sulfur replacing aluminum at a Σ5 (210)[001] symmetrical tilt boundary in CsCl-structured NiAl, 5.45 solutes per nm² of boundary; r²SCAN; closest S-Ni approach 2.20 Å; Bader partial charge on the S solute -0.64 e; expansion normal to the boundary relative to the clean boundary -0.07 Å